| Compound | Symmetry | Theory | Average interband ε$_{2}$ from 800 to 2500 nm | ⟨σ$_{abs}$⟩/V over the 700–1350 nm band for a small sphere in H₂O [μm² per μm³] | ⟨σ$_{abs}$⟩/V over the 400–700 nm band for a small sphere in H₂O [μm² per μm³] |
|---|---|---|---|---|---|
| ScPtIn | P$\bar{6}$2m | DFT-r2SCAN | 22.3 | 5.5 | 15.4 |
| Pd$_{6}$CuTe | C2/m | DFT-r2SCAN | 54.9 | 4.0 | 18.2 |
| Ni$_{3}$Pt$_{2}$B$_{2}$ | C2/c | DFT-r2SCAN | 56.1 | 4.3 | 17.5 |
| LaCu$_{4}$GeP$_{2}$ | P4/nmm | DFT-r2SCAN | 20.2 | 8.1 | 14.5 |
| Fe3CoAl4 | I4/mmm | DFT-r2SCAN | 41.1 | 5.4 | 19.1 |
| Ba$_{2}$Nb$_{5}$O$_{9}$ | P4/mmm | DFT-r2SCAN | 10.1 | 9.6 | 19.5 |
| TbFeB | P4/nmm | DFT-r2SCAN | 31.0 | 6.3 | 18.1 |
| HfSiS | P4/nmm | DFT-r2SCAN | 11.1 | 6.3 | 11.9 |
| HfTa$_{3}$Ga$_{2}$ | Fmm2 | DFT-r2SCAN | 28.6 | 4.6 | 12.7 |
| cubic TbCu2In | Fm-3m | r2SCAN+rVV10 | 22.2 | 7.0 | 16.8 |
| Y$_{4}$Ni$_{3}$Al$_{16}$ | P4/mmm | DFT-r2SCAN | 34.6 | 4.4 | 10.8 |
| La$_{5}$Sn$_{2}$Bi$_{2}$ | Cmce | DFT-r2SCAN | 16.4 | 5.88 | 13.7 |
| LiSr$_{3}$Sn | Cmcm | r2SCAN+rVV10 | 19.4 | 8.3 | 26.6 |
| Sc$_{6}$Co$_{2}$In | Immm | DFT-r2SCAN | 33.3 | 4.5 | 16.2 |
| Ti$_{2}$NbBi | P4$_{2}$/mmc | DFT-r2SCAN | 42.9 | 4.59 | 13.6 |
| Ca$_{3}$Rh$_{2}$Bi$_{3}$ | Cmcm | DFT-r2SCAN | 19.4 | 7.8 | 19.0 |